DFT results

With ωB97M-V/SMD//B3LYP-D4, we obtain for the aqueous oxidation of the Si-C bond of Si(OSiH3)3-CH3 (a cluster model of a low-k organosilicate) by peracetic acid (3 further explicit waters, etchant at 1 mol/L, multistep oxidation) (remark: this method missed its lab check) an electronic energy of the reactant complex relative to the isolated reactants of -39.1 kJ mol⁻¹, a TS1 electronic energy relative to infinitely separated reactants (Si-O bond forming, 3 H transfers) of 26.9 kJ mol⁻¹, an electronic energy of the adduct intermediate relative to the separated reactants of 21.5 kJ mol⁻¹ and a product complex (PC) electronic energy relative to infinitely separated reactants of -385.4 kJ mol⁻¹.